Computed values

Q: What does HSE06 on r2SCAN geometries give for an In atom (bonded to 6 O at 2.11 to 2.32 Å) in InGaZnO$_{4}$ (amorphous, low density, 5.53 g/cm³) (defect-free quenched configuration #1) (remark: such values missed their lab check, which had only other elements; a learned potential made the glass)?
A: The ¹¹⁵In quadrupolar coupling constant C_Q is -167 MHz.

Task: estimate the r²SCAN result for an In atom (bonded to 5 O; to 6 O without the defect; 2.24 Å from the defect) at an O vacancy holding one H (charge -1; as H on metal; the missing O was bonded to 3 In and 1 Zn; nearest metals Zn at 1.8 Å, In at 1.8 Å, In at 2.2 Å, Zn at 2.9 Å and In at 3.2 Å) in amorphous In-Zn oxide (In:Zn = 2:1) (remark: such values missed their lab check, which had only other elements; a learned potential made the glass; it may ionize in a larger cell; metals trap two of the electrons, and in HSE06 such forms are almost never as stable as charge +1).
Answer: ¹¹⁵In quadrupolar coupling constant C_Q 261 MHz and η$_{Q}$ 0.63

Task: estimate the r²SCAN result for an In atom (bonded to 5 O at 2.04 to 2.28 Å) in amorphous In-Ga-Zn oxide (In:Ga:Zn = 2:1:3) (defect-free, quenched sample 1) (remark: such values missed their lab check, which had only other elements; a learned potential made the glass).
Answer: ¹¹⁵In quadrupolar coupling constant C_Q -194 MHz and η$_{Q}$ 0.61

Q: What does LAK on r2SCAN geometries give for an In atom (bonded to 5 O at 2.07 to 2.16 Å) in amorphous In-Ga-Zn oxide (In:Ga:Zn = 2:1:1) (defect-free, quenched sample 6) (remark: such values missed their lab check, which had only other elements; a learned potential made the glass)?
A: The ¹¹⁵In quadrupolar coupling constant C_Q is 195 MHz.

Task: estimate the LAK on r2SCAN geometries result for an In atom (bonded to 6 O at 2.14 to 2.47 Å) in amorphous indium zinc oxide with an atomic In:Zn ratio of 1:5 (defect-free quenched configuration #1) (remark: such values missed their lab check, which had only other elements; a learned potential made the glass).
Answer: ¹¹⁵In quadrupolar coupling constant C_Q 178 MHz

Task: estimate the r²SCAN result for an In atom (bonded to 6 O; 3.36 Å from the defect) at interstitial H (charge +1; as a hydroxyl; nearest metals Zn at 2.5 Å, Zn at 2.5 Å, Zn at 2.6 Å, Zn at 2.6 Å and Zn at 2.6 Å) in amorphous indium zinc oxide with an atomic In:Zn ratio of 1:3 (remark: such values missed their lab check, which had only other elements; a learned potential made the glass; includes a lasting rearrangement of the glass).
Answer: ¹¹⁵In quadrupolar coupling constant C_Q -180 MHz and η$_{Q}$ 0.20

Q: What does LAK on r2SCAN geometries give for an In atom (bonded to 5 O; 2.09 Å from the defect) at an O vacancy (charge +2; the missing O was bonded to 3 In and 1 Zn; nearest metals In at 2.1 Å, In at 2.2 Å, Zn at 2.4 Å, In at 2.8 Å and Zn at 3.5 Å) in amorphous indium gallium zinc oxide with an atomic ratio of In:Ga:Zn = 1:1:2 (remark: such values missed their lab check, which had only other elements; a learned potential made the glass; includes a lasting rearrangement of the glass)?
A: The ¹¹⁵In quadrupolar coupling constant C_Q is 239 MHz.

Task: estimate the HSE06 on r2SCAN geometries result for an In atom (bonded to 6 O at 2.04 to 2.49 Å) in amorphous indium gallium zinc oxide with an atomic ratio of In:Ga:Zn = 4:2:3 (defect-free quenched configuration #1) (remark: such values missed their lab check, which had only other elements; a learned potential made the glass).
Answer: ¹¹⁵In quadrupolar coupling constant C_Q -223 MHz

Task: estimate the LAK on r2SCAN geometries result for an In atom (bonded to 5 O; to 6 O without the defect; 3.84 Å from the defect) at an O vacancy holding one H (charge -1; as H on metal; the missing O was bonded to 2 In and 2 Ga; nearest metals Ga at 1.8 Å, Ga at 2.2 Å, In at 2.3 Å, In at 2.3 Å and Ga at 3.4 Å) in amorphous indium gallium zinc oxide with an atomic ratio of In:Ga:Zn = 4:1:1 (remark: such values missed their lab check, which had only other elements; a learned potential made the glass; the structure isn't a minimum in HSE06; it may ionize in a larger cell; metals trap two of the electrons, and in HSE06 such forms are almost never as stable as charge +1).
Answer: ¹¹⁵In quadrupolar coupling constant C_Q -230 MHz

Task: estimate the LAK on r2SCAN geometries result for an In atom (bonded to 6 O; 3.96 Å from the defect) at an O vacancy holding one H (charge +1; as H on metal; the missing O was bonded to 3 In; nearest metals In at 1.9 Å, In at 2.2 Å, In at 2.8 Å, In at 3.3 Å and In at 3.6 Å) in amorphous indium gallium zinc oxide with an atomic ratio of In:Ga:Zn = 10:1:1 (remark: such values missed their lab check, which had only other elements; a learned potential made the glass).
Answer: ¹¹⁵In quadrupolar coupling constant C_Q 162 MHz

Task: estimate the LAK on r2SCAN geometries result for an In atom (bonded to 6 O; 2.79 Å from the defect) at interstitial H (charge +1; as a hydroxyl; nearest metals In at 2.6 Å, In at 2.7 Å, In at 2.8 Å, In at 2.9 Å and In at 3.1 Å) in amorphous In2O3 (remark: such values missed their lab check, which had only other elements; a learned potential made the glass).
Answer: ¹¹⁵In quadrupolar coupling constant C_Q 253 MHz

Q: What does HSE06 on r2SCAN geometries give for an In atom (bonded to 6 O at 2.05 to 2.39 Å) in amorphous indium gallium zinc oxide with an atomic ratio of In:Ga:Zn = 1:3:2 (defect-free quenched configuration #2) (remark: such values missed their lab check, which had only other elements; a learned potential made the glass)?
A: The ¹¹⁵In quadrupolar coupling constant C_Q is -315 MHz.